Computed values

clean W(110), C atom (in C4H10AlO; bonded to 3 H and C; one of 2 alike) of the adsorbed product of the step AlMe2(OiPr) → AlMe(OiPr)* + Me*, coverage 0.88 × 10¹⁴ cm⁻²; r2SCAN+rVV10 (remark: the product may have lower forms); bond distance R(C–H) 1.09 Å; r(C-C) 1.51 Å; perpendicular height above the outermost heavy atom of the adsorbate-free substrate 3.8 Å
clean Ta(110), C atom (bonded to 2 H, O and C) of intact adsorbed EtOH, coverage 0.81 × 10¹⁴ cm⁻²; r2SCAN+rVV10 (remark: at best metastable, as a reacted form is lower); bond distance R(C–H) 1.09 Å; bond distance R(C–O) 1.48 Å; r(C-C) 1.50 Å; perpendicular height above the outermost heavy atom of the adsorbate-free substrate 3.1 Å
hexagonal La2O3 with a bare (0001) surface, C atom (in CHO2; bonded to H and 2 O) of reacted HCOOH (split into CHO2 (on La) and H (on O)), coverage 0.83 × 10¹⁴ cm⁻²; r2SCAN+rVV10 (remark: other products may be lower); bond distance R(C–H) 1.11 Å; shortest C–O bond 1.25 Å; longest C-O bond distance 1.26 Å; perpendicular height above the outermost heavy atom of the adsorbate-free substrate 2.2 Å
0.25 ML O(fcc)/Ir(111)-(2×2), C atom (bonded to 2 H, N and C) of intact adsorbed HNEtMe, coverage 0.98 × 10¹⁴ cm⁻²; r2SCAN+rVV10; bond distance R(C–H) 1.09 Å; bond distance R(C–N) 1.50 Å; r(C-C) 1.52 Å; perpendicular height above the outermost heavy atom of the adsorbate-free substrate 1.8 Å